{"compound": "cubic Co (111) with a cubic Li (110) overlayer, fit 4", "method": "r2SCAN+rVV10", "work of separation [J/m²]": 2.28, "shortest distance across [Å]": 2.38, "contact potential [eV]": -1.88}
{"compound": "cubic TbN (100) grown on orthorhombic AlInN₂ (100) [wurtzite (11-20)]", "method": "r2SCAN+rVV10 with HSE06 band edges", "remark": "4f levels left out", "valence offset (film less substrate) [eV]": 0.974, "conduction offset (film less substrate) [eV]": -0.812}